Calculated properties

DFT (PBEsol) predicts that Pb2LiCuS2F2 (P-4m2) has a formation energy of -1.30 eV/atom.

r2SCAN meta-GGA gives MgLi4P2 (P42/mnm) a formation energy of -0.72 eV/atom.

PET-OMAD-S (machine-learned potential) gives CsKNa2Mg4As4 (I4mm) a formation energy of -0.63 eV/atom.

DFT (PBEsol) gives Cd3BeSSe3 (P3m1) a formation energy of -0.52 eV/atom.

PET-OMat-S (machine-learned potential) predicts that Nb2WSi3C6 (P3m1) has a formation energy of 0.08 eV/atom.

DFT-LDA predicts that the potassium aluminum tantalum oxide KAl2TaO6 (R-3) (remark: doubtful: it includes the strain energy of another functional's geometry) has a formation energy of -2.95 eV/atom.

rVV10 predicts that Ti5NbCo6 intermetallic (Immm) (remark: doubtful: it includes the strain energy of another functional's geometry) has a formation energy of -0.34 eV/atom.

HSE06 hybrid DFT gives Nb2AgTe4 (P3m1) (remark: doubtful: it includes the strain energy of another functional's geometry) a formation energy of -0.46 eV/atom.

DFT (PBEsol) predicts that ordered In0.2Ga0.2Al0.6Sb (Cm) has a formation energy of -0.10 eV/atom.

PET-OMat-S (machine-learned potential) gives the strontium palladium bromide SrPdBr6 (R-3) a formation energy of -1.03 eV/atom.

r2SCAN+rVV10 gives Bi3PTe6 (R3m) a formation energy of -0.11 eV/atom.

SevenNet-l3i5 (machine-learned potential) gives In6AsS4 (Cmcm) a formation energy of -0.36 eV/atom.

PET-OMat-S (machine-learned potential) gives NbAg3Zn2 intermetallic (P4/mmm) a formation energy of 0.05 eV/atom.

MS-B86bl predicts that the strontium palladium iron arsenide SrPdFeAs2 (F222) (remark: doubtful: it includes the strain energy of another functional's geometry) has a formation energy of -0.65 eV/atom.

PET-MAD-S 1.6 (machine-learned potential) gives the cadmium platinum palladium antimonide CdPt4PdSb (P4/mmm) a formation energy of -0.34 eV/atom.

rev-vdW-DF2 gives calcium indium oxide (I4/mmm) a formation energy of -1.99 eV/atom.

SevenNet-0 (machine-learned potential) gives Mg2Cd6S7Se (P3m1) a formation energy of -0.82 eV/atom.

MACE-MPA-0 (machine-learned potential) gives ordered Mg0.8Hg0.2S0.4Te0.6 (Cm) a formation energy of -0.89 eV/atom.

r2SCAN meta-GGA predicts that NaHSe (P21/m) has a formation energy of -0.71 eV/atom. Experimentally, NaHSe (II, R-3m) has a formation enthalpy of -27.8 kcal/mol.

r2SCAN meta-GGA gives L12 Ni3Ge (Pm-3m) a formation energy of -0.24 eV/atom. When it is measured, the formation enthalpy is -117 kJ/mol.

MACE-MPA-0 (machine-learned potential) predicts that stannic oxide (C2/m) has a formation energy of -1.78 eV/atom. As measured, SnO2 (P42/mnm) has a formation enthalpy of -577.6 kJ/mol (298 K).

vdW-DF-C09 gives MoIr7 intermetallic (P-6m2) (remark: doubtful: it includes the strain energy of another functional's geometry) a formation energy of -0.13 eV/atom.

PET-OMat-S (machine-learned potential) predicts that chromium diarsenide (C2/m) has a formation energy of -0.12 eV/atom.

DFT (PBEsol) predicts that Zr2PdNi3In2 intermetallic (P-4m2) has a formation energy of -0.51 eV/atom.

vdW-DF-cx gives Mo4Ru5Al intermetallic (P4/mmm) (remark: doubtful: it includes the strain energy of another functional's geometry) a formation energy of -0.06 eV/atom.

PET-OMat-S (machine-learned potential) predicts that the tungsten molybdenum chromium carbide W2Mo2CrC5 (Amm2) has a formation energy of -0.14 eV/atom.

DFT (PBEsol) gives the nickel telluride Ni5Te8 (C2/m) (remark: doubtful) a formation energy of -0.21 eV/atom.

HSE06 hybrid DFT gives the rhodium gallium arsenide Rh2GaAs (Pmc2_1) a formation energy of -0.76 eV/atom.

DFT (PBEsol) predicts that Co2Ni3Al4 (Pmmm) has a formation energy of -0.09 eV/atom.

PET-OMAD-S (machine-learned potential) predicts that the zirconium niobium nitride Zr4NbN4 (I4/m) has a formation energy of -1.73 eV/atom.

r2SCAN+SOC predicts that Fr3RbAg4 intermetallic (Pmmm) has a formation energy of 0.15 eV/atom.

DFT-LDA gives BiGaO3 (R-3c) (remark: doubtful: it includes the strain energy of another functional's geometry) a formation energy of -1.77 eV/atom.